{"formula": "Ca6Au5", "sg": "Immm, no. 71", "xc": "r2SCAN", "nearest neighbours (Ca–Au) [Å]": 3.10}